Calculated properties

formula & symmetry & system & theory & remark & result & experiment \\
\hline
tetragonal AlPN2 & P-4m2 & - & PBE & - & DOS within ~0.2 eV of EF 0.189 states/eV per atom & - \\
A15 V3Ir & Pm-3n & - & r2SCAN & doubtful & DOS within ~0.2 eV of EF 0.597 states/eV per atom & - \\
cubic HfCu2In & Fm-3m & - & r2SCAN & - & DOS within ~0.2 eV of EF 0.292 states/eV per atom; mean Fermi velocity ⟨vF⟩ 8.002 10⁵ m/s & - \\
tetragonal Zr2TiC3 & I4/mmm & - & optB88-vdW & - & DOS within ~0.2 eV of EF 0.136 states/eV per atom & - \\
NiGa2 & P-3m1 & on the lattice of NiAl2 & PBEsol & - & DOS within ~0.2 eV of EF 0.406 states/eV per atom & - \\
NaTl-type LiZn & Fd-3m & - & r2SCAN & - & DOS within ~0.2 eV of EF 0.292 states/eV per atom; mean Fermi velocity ⟨vF⟩ 10.66 10⁵ m/s; unscreened plasma energy averaged over polarisation directions 8.063 eV; ρ × λ (directional average) 8.510 10⁻¹⁶ Ω m² & - \\
B2 ScRu & - & - & LDA & - & DOS within ~0.2 eV of EF 0.864 states/eV per atom; mean Fermi velocity ⟨vF⟩ 5.492 10⁵ m/s; G_Hill 61.47 GPa; polycrystalline Young's modulus (Hill) 164.7 GPa; elastic stiffness c11 283.1 GPa; elastic stiffness c12 115.9 GPa & Young's modulus 155 GPa (B2) \\
HfZrCN & P3m1 & - & LDA & - & DOS within ~0.2 eV of EF 0.313 states/eV per atom; mean Fermi velocity ⟨vF⟩ 5.149 10⁵ m/s & - \\
YSi2 & R-3m & - & PBEsol & - & DOS within ~0.2 eV of EF 0.427 states/eV per atom; mean Fermi velocity ⟨vF⟩ 5.573 10⁵ m/s; unscreened plasma energy averaged over polarisation directions 4.379 eV; c-axis Drude plasma frequency 3.348 eV; ρ × λ (directional average) 15.53 10⁻¹⁶ Ω m²; ρλ perpendicular to the c-axis 13.17 10⁻¹⁶ Ω m² & - \\
tetragonal NbMo2 & I4/mmm & - & r2SCAN & - & DOS within ~0.2 eV of EF 0.457 states/eV per atom; mean Fermi velocity ⟨vF⟩ 7.811 10⁵ m/s; G_Hill 102.2 GPa; polycrystalline Young's modulus (Hill) 268.4 GPa; elastic stiffness c11 434.7 GPa; elastic stiffness c12 144.4 GPa & - \\
CsCl-type RuGa & - & P = 6 GPa & LDA & - & DOS within ~0.2 eV of EF 0.837 states/eV per atom; mean Fermi velocity ⟨vF⟩ 5.040 10⁵ m/s; unscreened plasma energy averaged over polarisation directions 7.814 eV; ρ × λ (directional average) 5.553 10⁻¹⁶ Ω m² & - \\
VMo3N4 & P-6m2 & - & PBEsol & - & DOS within ~0.2 eV of EF 0.465 states/eV per atom; G_Hill 213.2 GPa; polycrystalline Young's modulus (Hill) 537.4 GPa; elastic stiffness c11 666.8 GPa; elastic stiffness c12 186.0 GPa; elastic stiffness c13 214.1 GPa & - \\
cubic Ti3CdC & Pm-3m & - & r2SCAN & - & DOS within ~0.2 eV of EF 0.659 states/eV per atom; G_Hill 109.7 GPa; polycrystalline Young's modulus (Hill) 266.4 GPa; elastic stiffness c11 328.8 GPa; elastic stiffness c12 68.58 GPa; elastic stiffness c44 97.88 GPa & - \\
tetragonal CuAl4 & I4/m & - & r2SCAN & - & DOS within ~0.2 eV of EF 0.336 states/eV per atom; unscreened plasma energy averaged over polarisation directions 9.960 eV; ħω_p,ab 9.566 eV; c-axis Drude plasma frequency 10.71 eV; ρ × λ (directional average) 6.891 10⁻¹⁶ Ω m²; ρλ perpendicular to the c-axis 7.523 10⁻¹⁶ Ω m² & - \\
TaMo & Pm-3m & on the lattice of WMo & PBE & - & DOS within ~0.2 eV of EF 0.551 states/eV per atom; mean Fermi velocity ⟨vF⟩ 8.458 10⁵ m/s; G_Hill 98.89 GPa; polycrystalline Young's modulus (Hill) 265.8 GPa; elastic stiffness c11 457.9 GPa; elastic stiffness c12 197.2 GPa & - \\
CsCl-type TiOs & - & - & PW91 & - & DOS within ~0.2 eV of EF 0.215 states/eV per atom; unscreened plasma energy averaged over polarisation directions 4.693 eV; ρ × λ (directional average) 17.89 10⁻¹⁶ Ω m² & - \\
tetragonal TaGa3 & I4/mmm & - & PBE & - & DOS within ~0.2 eV of EF 0.218 states/eV per atom & - \\
Cu3Au-type PdCu3 & - & in the AuCu3 lattice & PBEsol & - & DOS within ~0.2 eV of EF 0.366 states/eV per atom & - \\
tetragonal TaRhCo2 & P4/mmm & - & LDA & - & DOS within ~0.2 eV of EF 0.868 states/eV per atom; mean Fermi velocity ⟨vF⟩ 3.056 10⁵ m/s & - \\
tetragonal LuPd2Si2 & I4/mmm & - & rSCAN & - & DOS within ~0.2 eV of EF 0.452 states/eV per atom & - \\
AlB2-type NbB2 & P6/mmm & P = 4 GPa & r2SCAN & - & DOS within ~0.2 eV of EF 0.329 states/eV per atom; mean Fermi velocity ⟨vF⟩ 8.558 10⁵ m/s; unscreened plasma energy averaged over polarisation directions 8.714 eV; ħω_p,ab 8.564 eV; c-axis Drude plasma frequency 9.007 eV; ρ × λ (directional average) 5.995 10⁻¹⁶ Ω m² & - \\
TiAl & I41/amd & - & PBEsol & - & DOS within ~0.2 eV of EF 0.557 states/eV per atom; mean Fermi velocity ⟨vF⟩ 3.081 10⁵ m/s; unscreened plasma energy averaged over polarisation directions 2.788 eV; ħω_p,ab 2.634 eV; c-axis Drude plasma frequency 3.072 eV; ρ × λ (directional average) 22.51 10⁻¹⁶ Ω m² & - \\
tetragonal SrCd2Ge2 & I4/mmm & - & WC & - & DOS within ~0.2 eV of EF 0.407 states/eV per atom & - \\
dyscrasite (Ag3Sb) & Pmm2 & - & PBEsol & - & DOS within ~0.2 eV of EF 0.274 states/eV per atom; mean Fermi velocity ⟨vF⟩ 9.299 10⁵ m/s & - \\